Simulation summary

| Crystal | Case | Method | Remark | NQCC C_Q for ¹⁷O [MHz] |
|---|---|---|---|---|
| low-density amorphous structure of InGaZnO4 at 4.75 grams per cubic centimetre | O atom (bonded to 2 In and 1 Zn; 2.53 Å from the defect) at interstitial H (charge -1; as H on metal; nearest metals In at 1.9 Å, In at 2.1 Å, In at 2.8 Å, In at 2.8 Å and Zn at 2.9 Å) | HSE06 on r2SCAN geometries | such values missed their lab check; a learned potential made the glass; the structure isn't a minimum in HSE06; usually not the lowest form at this charge | 5.43 |